Calculated properties

When the reaction SiH₃CH₃* → CH₃* + SiH₃* on Ru/Si-terminated CsCl-type RuSi(110) precovered with 14.4 Si per nm² (0.97 nm² cell) is calculated with harmonic transition-state theory on optB88-vdW//rev-vdW-DF2 (remark: the same calculation in rev-vdW-DF2 missed its lab check on clean surfaces' barriers; the surface itself rearranges; the layer rearranges into a higher form than its reference, and a lower one may exist), the log10 of the reverse rate constant in s⁻¹ at 300 °C, per site at unit coverages is -10.8.

When one N2 molecule in non-crystalline GeSe (at one cell's bottleneck, in a ring of 10 Ge and 6 Se atoms, centred 2.32 Å from the nearest atom of the undisturbed glass, closest contact N to Se 2.79 Å) is calculated with transition-state theory on r2SCAN+rVV10 (remark: not checked against measurements; a learned potential made the glass; uncertain by an order of magnitude or more; a real film may be far more permeable), the log10 permeability coefficient (mol m⁻¹ s⁻¹ Pa⁻¹) for that cell at 25 °C, dilute gas is -31.7, the log10 permeability coefficient (mol m⁻¹ s⁻¹ Pa⁻¹) for that cell at 200 °C, dilute gas is -25.6 and the log10 permeability coefficient (mol m⁻¹ s⁻¹ Pa⁻¹) for that cell at 400 °C, dilute gas is -22.4.

We ran r2SCAN with a full core hole on an O atom (neighbours In at 2.10 Å (which has 5 O), In at 2.12 Å (6 O), In at 2.16 Å (6 O), In at 2.24 Å (6 O)) in amorphous oxide with a metal composition of In:Ga:Zn = 4:1:1 (defect-free, quenched sample 2, 1 eV broadening, energy scale calibrated to ZnO's measured peak) (remark: not checked against measurements; a learned potential made the glass) and found that its oxygen K-edge photoabsorption cross section at peak 1 of 4 is 0.92 Mb, its maximum cross-section σ_max of O K-edge absorption peak 2 of 4 is 0.74 Mb, its O K-edge XAS peak height (absolute cross section, 3rd of 4 peaks) is 0.94 Mb and its O K-edge NEXAFS peak height (absolute cross section, 4th of 4 peaks) is 0.33 Mb.

When a free-standing ZrO₂ slab (parent phase: polar orthorhombic Pca21, orientation: (100), cation layers: 6) (polar axis c, 1×2 cell, bare, doped with 2 Sm for Zr and 1 O vacancy per 51 Å² cell, dopants in the second cation layer) is calculated with r2SCAN on r2SCAN+rVV10 geometries (remark: the same calculation in r2SCAN+rVV10 missed its lab check; the doped film is only metastable with the dopants in the middle; includes a rearrangement of a face with the dopants in the middle), the segregation energy from the film center, negative if favorable is -0.142 eV per Sm.

When a C atom (bonded to 3 H and N; one of 8 alike) of intact adsorbed Ti(NMe2)4 on clean C54-TiSi₂(001) slab (coverage 0.64 per nm²) is calculated with r2SCAN+rVV10 (remark: the thin slab distorts; the surface is metastable, as it has a lower form; partly dissociated, with a bond stretched by over 18%), the d_min(C–H) is 1.09 Å, the maximum C–H bond length is 1.10 Å, the interatomic distance between bonded C and N atoms is 1.47 Å and the z − z(top heavy atom of the adsorbate-free surface) is 2.8 Å.

We ran rev-vdW-DF2//r2SCAN+rVV10 on the reaction TiCl4 → TiCl3* + Cl* (dissociative adsorption) on Ni(111) clean surface (0.83 nm² cell) (remark: r2SCAN+rVV10 missed its lab check on barriers) and found that its Ea (relative to the adsorbed state) is 0.17 eV, its transition-state energy relative to the separated reactants is -1.78 eV, its ΔE‡_rev (referenced to an intermediate) is 0.29 eV and its overall energy barrier (largest rise from any state to a later one) is 0.25 eV.

When magnesium and tin co-doped GaN, rocksalt phase, at 12.5% and 12.5% of the cation sites, respectively (stress-free, one quasi-random Ga36Mg6Sn6N48 cell) is calculated with r2SCAN+rVV10 (remark: this method missed its lab check), the energy relative to the wurtzite phase is 623.0 meV per formula unit.

We ran HSE06 on r2SCAN geometries on an In atom (bonded to 6 O; 3.66 Å from the defect) at interstitial H (charge -1; as a hydroxyl; nearest metals Zn at 2.2 Å, Ga at 2.2 Å, In at 2.7 Å, Zn at 2.8 Å and Ga at 3.1 Å) in amorphous oxide with a metal composition of In:Ga:Zn = 1:2:1 (remark: such values missed their lab check, which had only other elements; a learned potential made the glass; metals trap two of the electrons, and in HSE06 such forms are almost never as stable as charge +1) and found that its quadrupole coupling constant C_Q of ¹¹⁵In is -114 MHz.

We ran LAK + defect scattering theory on O at a vacancy of Ni near Ni on Al's site in Ni₂Al₃ [P-3m1] (replacing one 2d Al atom) (remark: not checked against measurements; another form has nearly the same energy) and found that its Tr(Δρ0)/(3c) (c → 0) is 40.5 μΩ cm per at.%.

When an O atom (bonded to 1 Ga and 3 Zn; 2.77 Å from the defect) at an O vacancy holding two H (charge 0; as two H on metals; the missing O was bonded to 2 Ga and 1 Zn; nearest metals Ga at 1.8 Å, Ga at 1.9 Å, Zn at 2.5 Å, Ga at 2.6 Å and Zn at 3.2 Å) in amorphous oxide with a metal composition of In:Ga:Zn = 1:3:6 is calculated with LAK on r2SCAN geometries (remark: such values missed their lab check; a learned potential made the glass; the sign means little, as η is near 1), the ¹⁷O NMR quadrupolar coupling parameter C_Q is 3.41 MHz.

We ran harmonic transition-state theory on RPBE//rev-vdW-DF2 on the reaction Ir(MeCp)(cod)* + O* → Ir(cyclo[CH2CH2CHCHCH2CHCHCH])(MeCp)* + OH* on Ir(100) (cod: 1,5-cyclooctadiene) (remark: an adsorbate's ring lies on the surface, and has nearly left its metal; close to its periodic image, so may depend on the cell's size) and found that its log10 of the reverse rate constant in s⁻¹ at 300 °C, per site at unit coverages is -10.3.

We ran HSE06 on HfO₂:(La,Mo) in the polar Pca2₁ phase, on 12.5% and 6.25% of cation sites respectively (stress-free, one quasi-random Hf26La4Mo2O64 cell) (remark: not checked against measurements) and found that its mean electronic dielectric constant is 4.48.